## TiNb2Mn3(110) surface (space group P4/mmm, no. 123), 4.2-Å-thick slab
PBEsol results
work function φ: 4.4 eV

## Co4Ga3Ge(110) surface (space group P4/mmm, no. 123), 10.0-Å-thick slab
HSE06 results
remark: doubtful
work function φ: 4.2 eV